First-principles data

Compound	Symmetry	Case	Functional	Remark	Result
tetragonal Al$_2$Cu	#140	vacancy-mediated Y diffusion, occupying the Al lattice site, associated with a missing Al atom	RPBE on r2SCAN geometries	not checked against measurements; an upper bound; activation energies built on it missed their lab check	barrier to migration parallel to the (110) plane 1.97 eV; upper limit on the migration energy for diffusion in all three dimensions 2.31 eV; energy of the highest solute–vacancy exchange transition state above the lowest-energy solute–vacancy pair 1.70 eV
hexagonal Zr	#194	vacancy-mediated K diffusion, occupying the Zr lattice site, associated with a missing Zr atom	RPBE on r2SCAN geometries	not checked against measurements	E$_m$ (3D) 0.97 eV; energy of the highest solute–vacancy exchange transition state above the lowest-energy solute–vacancy pair 0.97 eV; binding energy of the solute–vacancy pair (positive values mean binding) 0.62 eV
NbC	Fm-3m	V migration by the vacancy mechanism, on Nb's site, paired with a vacancy of Nb	PBEsol on r2SCAN geometries	not checked against measurements; the ideal crystal is unstable in this method; activation energies built on it missed their lab check	E$_m$ (3D) 4.81 eV; energy of the highest solute–vacancy exchange transition state above the lowest-energy solute–vacancy pair 3.95 eV
hexagonal CW	#187	Zn hopping between interstitial positions	r2SCAN	not checked against measurements	barrier to migration parallel to the (001) plane 3.20 eV; upper limit on the migration energy for diffusion in all three dimensions 5.67 eV; transition-state solution energy of Zn, highest saddle, vs. elemental bulk Zn 10.53 eV
hexagonal CMo	#187	vacancy-mediated Si diffusion, occupying the C lattice site, associated with a missing C atom	PBEsol on r2SCAN geometries	not checked against measurements; activation energies built on it missed their lab check	barrier to migration parallel to the (001) plane 2.39 eV; upper limit on the migration energy for diffusion in all three dimensions 5.32 eV; energy of the highest solute–vacancy exchange transition state above the lowest-energy solute–vacancy pair 1.74 eV
single Mo adatom on the Al-terminated C2/m Al$_8$Mo$_3$(201) surface	-	ideal cut, cell with β = 101°	PBEsol	the same calculation in r2SCAN missed its lab check on pure metals' adatoms; its lowest form is Mo on Al's site plus Al adatom; a lower path may exist; may not be converged with the cell's size; uses lower magnetic states in which it wasn't relaxed; another, rearranged cut of this plane is lower; this ideal face wouldn't be stable in equilibrium	migration energy along [0$\bar{1}$0] 0.93 eV; Arrhenius activation energy for diffusion (formation + migration) in direction [0$\bar{1}$0], stoichiometric material at 300 °C 1.59 eV; E$_{TS}$ − E(lowest metastable state) on the migration path along [0$\bar{1}$0] 0.50 eV; diffusion barrier E$_m$ perpendicular to [0$\bar{1}$0] 3.59 eV; activation energy Q for diffusion transverse to [0$\bar{1}$0], formation plus migration, at exact stoichiometry and 300 °C 4.25 eV; energy of the saddle point for diffusion perpendicular to [0$\bar{1}$0] with respect to the unreconstructed defect 2.28 eV
orthorhombic RhSi	#62	Na hopping between interstitial positions, c > a > b	r2SCAN	not checked against measurements	migration energy along [010] 1.16 eV; barrier to migration parallel to the (100) plane 1.36 eV; E$_m$ (3D) 1.44 eV; transition-state solution energy of Na, highest saddle, vs. elemental bulk Na 5.55 eV; energy cost of the true interstitial over the most stable form, where it replaces a host atom on its site 0.15 eV; direct interstitial hopping barrier (no intermediate substitutional configuration) 1.22 eV
TaB2	P6/mmm	Ru migration by the vacancy mechanism, on Ta's site, paired with a vacancy of Ta	r2SCAN	not checked against measurements; the ideal crystal is unstable in this method; activation energies built on it missed their lab check	barrier to migration parallel to the (001) plane 4.79 eV; upper limit on the migration energy for diffusion in all three dimensions 7.79 eV; energy of the highest solute–vacancy exchange transition state above the lowest-energy solute–vacancy pair 2.66 eV
diffusion of the pair of substitutional Ru and a vacancy on Al sites along the Σ5 (210)[001] symmetric tilt grain boundary in L12 Al3Sc	-	-	r2SCAN	not checked against measurements; may depend on the cell's width	migration energy along [1$\bar{2}$0] 2.58 eV; minimum migration barrier over directions, relative to the bulk value -0.42 eV; migration barrier in the easiest direction minus the bulk's, plus the segregation energy -2.31 eV
trigonal NNb$_2$	#162	Pd hopping between interstitial positions	RPBE on r2SCAN geometries	not checked against measurements; a lower, disordered structure isn't counted	barrier to migration parallel to the (001) plane 0.87 eV; E$_m$ (3D) 2.11 eV; transition-state solution energy of Pd, highest saddle, vs. elemental bulk Pd 6.23 eV
hexagonal AlNTi$_2$	#194	Pd hopping between interstitial positions	optB86b-vdW on r2SCAN geometries	not checked against measurements	barrier to migration parallel to the (001) plane 0.36 eV; upper limit on the migration energy for diffusion in all three dimensions 9.08 eV; transition-state solution energy of Pd, highest saddle, vs. elemental bulk Pd 1.11 eV
RhAl	Pm-3m	Sc migration by the vacancy mechanism, on Rh's site, paired with a vacancy of Rh	r2SCAN	not checked against measurements; an upper bound; activation energies built on it missed their lab check	E$_m$ (3D) 3.84 eV; energy of the highest solute–vacancy exchange transition state above the lowest-energy solute–vacancy pair 1.85 eV
O interstitial transport along the (111) twin in MnP-structured NiSi	-	-	PBEsol	not checked against measurements	migration energy along [1$\bar{1}$0] 1.68 eV; migration energy in the plane, orthogonal to [1$\bar{1}$0] 1.68 eV
diffusion of the pair of substitutional Mo and a vacancy on Al sites along the Σ5 (310)[001] symmetric tilt grain boundary in CsCl-type IrAl	-	-	PBEsol	not checked against measurements	migration energy along [1$\bar{3}$0] 5.12 eV
cubic RuTi	#221	vacancy-mediated Li diffusion, occupying the Ru lattice site, associated with a missing Ru atom	RPBE on r2SCAN geometries	not checked against measurements; an upper bound; activation energies built on it missed their lab check	E$_m$ (3D) 3.86 eV; energy of the highest solute–vacancy exchange transition state above the lowest-energy solute–vacancy pair 2.42 eV
Ni3Si	Pm-3m	Zr migration by the vacancy mechanism, on Ni's site, paired with a vacancy of Ni	r2SCAN	not checked against measurements; activation energies built on it missed their lab check	E$_m$ (3D) 1.41 eV; energy of the highest solute–vacancy exchange transition state above the lowest-energy solute–vacancy pair 1.41 eV
tetragonal CNTi$_2$	#141	vacancy-mediated Sc diffusion, ordered compound, not a random alloy, X_Ti–V_Ti pair (X = migrating atom)	PBEsol on r2SCAN geometries	not checked against measurements; activation energies built on it missed their lab check	E$_m$ (3D) 4.62 eV; energy of the highest solute–vacancy exchange transition state above the lowest-energy solute–vacancy pair 4.44 eV
diffusion of the interstitial N along the coincidence interface of NiAl(110) with Ru(0001)	-	8:15 coincidence cell, rotation angle 30°, Ru strained by -0.2% and -2.2%	RPBE	the same calculation in r2SCAN missed its lab check; an idealized interface	migration energy along [001] 1.31 eV; migration energy along [1$\bar{1}$0] 1.08 eV; minimum migration barrier over directions, relative to the bulk value 0.68 eV; migration barrier in the easiest direction minus the bulk's, plus the segregation energy -0.34 eV
cubic AlSc	#221	vacancy-mediated Ta diffusion, occupying the Sc lattice site, associated with a missing Sc atom	optB86b-vdW on r2SCAN geometries	not checked against measurements; activation energies built on it missed their lab check	E$_m$ (3D) 1.78 eV; energy of the highest solute–vacancy exchange transition state above the lowest-energy solute–vacancy pair 1.78 eV
zinc-blende GaP	F-43m	Ge migration by the interstitial mechanism, path: the lowest for long-range travel, charge 0	HSE06	not checked against measurements	E$_m$ 0.98 eV
diffusion of the pair of substitutional Ni and a vacancy on Ru sites in bulk CsCl-type RuAl	-	-	r2SCAN	not checked against measurements	migration energy barrier 2.16 eV
tetragonal AlN$_2$Ti	#141	vacancy-mediated Ir diffusion, ordered compound, not a random alloy, X_N–V_N pair (X = migrating atom)	r2SCAN	not checked against measurements; activation energies built on it missed their lab check	E$_m$ (3D) 3.82 eV; energy of the highest solute–vacancy exchange transition state above the lowest-energy solute–vacancy pair 1.25 eV
tetragonal N$_2$TaTi	#141	vacancy-mediated Pd diffusion, ordered compound, not a random alloy, X_N–V_N pair (X = migrating atom)	r2SCAN	not checked against measurements; activation energies built on it missed their lab check	migration energy along [010] 2.79 eV; upper limit on the migration energy for diffusion in all three dimensions 2.84 eV; energy of the highest solute–vacancy exchange transition state above the lowest-energy solute–vacancy pair 1.74 eV
cubic BN	#216	vacancy-mediated Y diffusion on the B sublattice, path: the lowest for long-range travel, charge -3	r2SCAN	not checked against measurements	E$_m$ 4.80 eV; migration volume (positive if pressure raises the barrier) 1.0 Å³; rate of change of the diffusion barrier with equibiaxial tensile strain in the (001) plane, lowest value over orientations -155 meV/%; dE_m/dε for in-plane biaxial strain, (001) plane (ε > 0 in tension, max. over orientations) 195 meV/%; lowest (signed) strain coefficient of the migration energy among orientations, under uniaxial tension along [110] -228 meV/%; highest change in migration barrier per unit tensile strain over all orientations, uniaxial stress along [110] 230 meV/%